DFT results

1. Ta₂Mo (space group C2/m, monoclinic), (1 0 0) slab, d_slab = 12.0 Å: N12 workfunction 3.67 eV